First-principles data

rVV10 predicts that Br4O4ScV3 (No. 42) has an average DOS within approximately ±0.4 eV of the Fermi level of 0.513 states/eV per atom, a near-EF spin polarization of 99.98 %, a GH of 24.11 GPa, a Young's modulus (Voigt–Reuss–Hill average) of 61.07 GPa, a highest Gamma-point phonon wavenumber of the calculated cell of 626.7 cm^-1 and a largest on-site spin moment of 1.634 μ_B.